{"compound": "InGaZnO4 in the amorphous state", "system": "In atom (bonded to 6 O; 3.52 Å from the defect) at an O vacancy holding two H (charge 0; as two H on metals; the missing O was bonded to 2 Ga and 1 Zn; nearest metals Ga at 1.9 Å, Zn at 2.1 Å, Ga at 2.5 Å, Ga at 3.1 Å and Zn at 3.4 Å)", "method": "LAK on r2SCAN geometries", "remark": "such values missed their lab check, which had only other elements; a learned potential made the glass", "¹¹⁵In quadrupolar coupling constant C_Q [MHz]": 214}
{"compound": "clean (110) surface of RuAl", "system": "surface Ru atom (bonded to 6 Al and 4 Ru, and to C of the adsorbate; level with the adsorbate-free surface's top heavy atom) beside intact adsorbed COS, coverage = 1.00/nm2", "method": "r2SCAN on r2SCAN+rVV10 geometries", "remark": "at best metastable, as a reacted form is lower", "Bader charge on Ru in the ground state [e]": -1.20, "net Bader charge of the core-ionized ruthenium atom, core-hole charge included [e]": -1.19}
{"compound": "vacuum-separated ZrO2 (111) slab containing 5 cation planes and constructed from the non-centrosymmetric orthorhombic structure (space group Pca2_1)", "system": "polar axis along c, 1×2 cell, OH⁻ added to the positive face and H⁺ to the negative face, 1 of each per 92 Å² cell", "method": "r2SCAN+rVV10", "remark": "the same calculation in HSE06 missed its lab check; sensitive to the arrangement of H; the k-mesh can miss a band edge", "ionisation energy from the bulk band edge (polarisation's positive face) [eV]": 6.56, "IP (bulk VBM, P⁻ surface) [eV]": 7.30}
{"compound": "bare TiN(100) slab", "system": "tetrakis(dimethylamido)hafnium adsorbed on a full inhibitor layer of acetylacetone (enol) (bound by Hacac → C5H7O2* + ½ H2; 3.4 per nm²), less one molecule per cell,, cell footprint 1.78 nm²", "method": "optB88-vdW//r2SCAN+rVV10", "remark": "not checked against measurements", "adsorption energy for molecular (undissociated) adsorption, negative if favorable [eV]": -0.91}
{"compound": "a-HfO2 slab with 6.7 surface OH per nm²", "system": "reaction OH* + ethanedithiol → C2H5S2* + H2O (ethanedithiol = 1,2-ethanedithiol), cell footprint 1.19 nm²", "method": "HSE06-D3(BJ)//r2SCAN+rVV10", "remark": "r2SCAN+rVV10 missed its lab check on barriers; a lower path may exist; one patch of a glass that a learned potential made", "activation energy E_a referenced to the adsorbed state [eV]": 0.62, "TS energy relative to separated reactants [eV]": -0.76}
{"compound": "cleavage of CHCHCH* into C2H2* and CH* on MnP-type RhSi(011) terminated by Si (axis convention b < a < c)", "method": "RPBE//rev-vdW-DF2", "remark": "not checked against measurements", "reaction energy with each species adsorbed separately [eV]": 1.23}
{"compound": "unsupported 5-cation-layer Hf0.5Zr0.5O2 (111) slab cleaved from the monoclinic P21/c phase", "system": "Hf and Zr planes interleaved one by one, +1.5% applied biaxial strain, both faces bare", "method": "r2SCAN+rVV10", "remark": "not checked against measurements", "mean metal–ligand bond distance ⟨d⟩ in metal layer 1 numbered from the surface and averaged over the two faces [angstrom]": 2.111, "mean metal–ligand bond distance ⟨d⟩ in metal layer 2 numbered from the surface and averaged over the two faces [angstrom]": 2.139, "mean metal–ligand bond distance ⟨d⟩ in metal layer 3 numbered from the surface and averaged over the two faces [angstrom]": 2.140}
{"compound": "aqueous-phase scission of the Si-C linkage by OH⁻ in the SiF3-CH3 cluster representing an organosilicate low-κ dielectric", "system": "2 extra explicit H2O, [etchant] = 1 M, associative pathway", "method": "LC-ωPBE-D3(BJ)/SMD//B3LYP-D4", "remark": "this method missed its lab check", "relative Gibbs energy of the pre-reactive complex (25 °C, separated reactants as zero) [kJ mol⁻¹]": 35.2, "G(TS1) − G(separated reactants) for Si–O bond formation with H transfer at 25 °C [kJ mol⁻¹]": 38.7, "Gibbs free energy of the intermediate (adduct) relative to the separated reactants at 25 °C [kJ mol⁻¹]": -54.4, "Gibbs energy of the second transition state relative to the separated reactants (Si-O forms, Si-C breaks and H transfer, 25 °C) [kJ/mol]": 85.7, "ΔG_PC relative to isolated reactants (T = 25 °C) [kJ mol⁻¹]": -153.5}
{"compound": "gas-phase ion-pair formation e⁻ + Mo(NtBu)2Cl → Mo(NtBu)2⁺ + Cl⁻ + e⁻", "method": "B2GP-PLYP-D3(BJ)//ωB97X-D3(BJ)", "remark": "not checked against measurements; spin-contaminated", "thermodynamic energy threshold E_thr at 0 K [eV]": 7.76}
{"compound": "polar o-HfO2 with 3.12% of the cations replaced by Mg and 1.56% of the O sites left vacant as compensation", "system": "ε = +2% (biaxial), (111) film, Hf31MgO63 SQS supercell, uniform P reversal, spacer and polar layers trading places", "method": "r²SCAN", "remark": "not checked against measurements; another path to the same state is lower", "ferroelectric switching barrier [meV per formula unit]": 42.0}
{"compound": "interstitial H at the Σ5 (310)[001] symmetric tilt grain boundary in θ-CuAl2", "system": "best interstitial site found, one segregated atom per 0.91 nm² of boundary plane", "method": "r²SCAN", "remark": "not checked against measurements", "E_segr vs interstitial solute in bulk CuAl2 (<0 = bound) [eV]": 0.03}
{"compound": "SiO2/Si3N4 interface", "system": "N atom (bonded to 4 Si at 1.76 to 1.98 Å; 1.9 Å from the defect's centre; 3.5 Å into the amorphous Si3N4 from the interface) at a Si dangling bond (backed by two N and one O) (charge +1; 1.9 Å into the amorphous Si3N4 from the interface) in a stack", "method": "HSE06 ΔSCF", "remark": "atoms' shifts narrowly missed their lab check; one small model of the interface", "N 1s CLS vs. the same atom with the defect absent [eV]": 1.85}